The In solute–vacancy exchange jump into a neighboring Ru site of elemental ruthenium (space group P6_3/mmc, #194) (2.64 Å jump with fractional vector 0.33, 0.67, 0.5) was studied in PBEsol + a wind-force scattering model (remark: the same calculation in r2SCAN missed its lab check; its sign is often wrong in transition metals), where its electron-wind coefficient K, the wind's effective charge times the resistivity (negative if pushed along the electron flow) (current along the jump) equals 70 μΩ cm.

The jump of one solute Sb atom into a neighboring Ta vacancy in Ta (space group Im-3m) (2.86 Å jump with fractional vector 0.5, 0.5, 0.5) was studied in LAK + a wind-force scattering model (remark: the same calculation in r2SCAN missed its lab check; its sign is often wrong in transition metals), where its electron-wind coefficient K, the wind's effective charge times the resistivity (negative if pushed along the electron flow) (current along the jump) equals 98 μΩ cm.

The Ti solute–vacancy exchange jump into a neighboring Ag site of metallic silver (space group Fm-3m, #225) (2.9 Å jump with fractional vector 0, 0.5, 0.5) was studied in PBEsol + a wind-force scattering model (remark: the same calculation in r2SCAN missed its lab check; the functionals differ widely; not relaxed in its magnetic state), where its electron-wind coefficient K, the wind's effective charge times the resistivity (negative if pushed along the electron flow) (current along the jump) equals -601 μΩ cm.

Within RPBE + a wind-force scattering model, a single Mo self-diffusion hop by the vacancy mechanism in Mo3Al8 (space group C2/m, #12) (3.68 Å jump with fractional vector 0.09, 0, -0.34, from the 2a Mo site to the 4i Mo site, cell with β = 101°) (remark: the same calculation in r2SCAN missed its lab check; the scattering model may not suit this case; may be far off, as the crystal has few carriers; another atom leaves its site on the way; the calculated sign isn't robust; its sign is often wrong in transition metals) is found to have an electron-wind coefficient K, the wind's effective charge times the resistivity (negative if pushed along the electron flow) (current along the jump) of 758 μΩ cm.

Within PBEsol + a wind-force scattering model, the jump of one solute Si atom into a neighboring Al vacancy in Al (space group Fm-3m) (2.83 Å jump with fractional vector 0, 0.5, 0.5) (remark: the same calculation in r2SCAN missed its lab check) is found to have an electron-wind coefficient K, the wind's effective charge times the resistivity (negative if pushed along the electron flow) (current along the jump) of -293 μΩ cm.

Within RPBE + a wind-force scattering model, the jump of one solute Sn atom into a neighboring W vacancy in W (space group Im-3m) (2.74 Å jump with fractional vector 0.5, 0.5, 0.5) (remark: the same calculation in r2SCAN missed its lab check; its sign is often wrong in transition metals) is found to have an electron-wind coefficient K, the wind's effective charge times the resistivity (negative if pushed along the electron flow) (current along the jump) of 42 μΩ cm.